First-principles data

With r²SCAN, we obtain for Sc$_3$P$_2$ (Pnma) a lattice constant a of 6.944 Å, a lattice constant b of 3.773 Å and a lattice constant c of 14.43 Å. Calculations on a Si dopant on a Ga site (Si$_\text{Ga}$) in GaAl$_4$P$_2$As$_3$ (R3m) (1 in every 4 substituted) with r²SCAN yield a lattice constant a of 3.960 Å, a lattice constant c of 48.14 Å, a mean distance from the doped site to its 4 nearest neighbours of 2.364 Å and a change in volume per atom of -0.452 %. With r²SCAN, we obtain for a neutral missing Zn atom (V$_\text{Zn}$) in MgZn$_2$S$_3$ (Cmc2$_1$) (supercell of 48 atoms) a net spin moment of the cell of 2 μB and a largest spin moment on one atom of 0.281 μB. With LDA, we obtain for a neutral missing Ta atom (V$_\text{Ta}$) (site 2 of 2) in Ta$_2$NbWS$_8$ (Pmm2) (24-atom cell, chemical potentials of the pure elements) (remark: doubtful: it includes the strain energy of another functional's geometry) a defect formation energy of 5.8 eV. With HSE06, we obtain for P substituting for N in H3GaNF3 (C2) (1 in 6) a lattice constant a of 5.473 Å, a lattice constant b of 10.36 Å, a lattice constant c of 5.488 Å, a mean distance from the doped site to its 3 nearest neighbours of 1.394 Å and a change in volume per atom of 4.757 %. With LDA, we obtain for the (1 1 0) Nb$_2$CrMn surface (Fm$\bar{3}$m) (film thickness 4.3 Å) a density of states within about 0.2 eV of the Fermi level of 1.356 states/eV per atom, a spin polarisation near the Fermi level of -12.20 % and a largest spin moment on one atom of 1.568 μB. With SevenNet-0 (machine-learned potential), we obtain for the (0 1 0) surface of BaMnF$_4$ (barium manganese fluoride) (Cmc2$_1$) (film thickness 7.5 Å) (remark: not the ground state) a surface energy of 0.3 J/m2. Calculations on neutral interstitial B (B$_\text{i}$) in MgB (R$\bar{3}$m) (B-rich case, periodic cell with 52 atoms) with HSE06 (remark: doubtful: it includes the strain energy of another functional's geometry) yield a defect formation energy of 2.1 eV.